DFT results

Ga2OC2N4 (P-3c1, no. 165); r2SCAN+rVV10; magnetic moment 0.0 μB/atom
Ru3O4 (P-1, no. 2); DFT-r2SCAN; magnetic moment 0.0 μB/atom
Nb2WMn (Fm-3m); revTPSS (remark: the magnetic order is undecided); magnetic moment 0.0 μB/atom
TiCaSe2 (P-1, no. 2); DFT-r2SCAN; magnetic moment 0.0 μB/atom
CoFe2MnB4 (Pm, no. 6); DFT-r2SCAN; magnetic moment 0.0 μB/atom
Fe2HfSe4 (P2/m); r2SCAN+rVV10; magnetic moment 0.0 μB/atom
Mn3CP (Cmcm); r2SCAN+rVV10; magnetic moment 0.0 μB/atom
Cu3SrSbO5 (C2/c, no. 15); DFT-r2SCAN; magnetic moment 0.0 μB/atom
rock-salt yttrium nitride; DFT-r2SCAN; magnetic moment 0.0 μB/atom
La2SiO4 (Cmcm); DFT-r2SCAN; magnetic moment 0.0 μB/atom
Hg6SiPo4S4 (F-43m); r2SCAN+rVV10; magnetic moment 0.0 μB/atom
NbAgSrO4 (Cmme, no. 67); DFT-r2SCAN; magnetic moment 0.0 μB/atom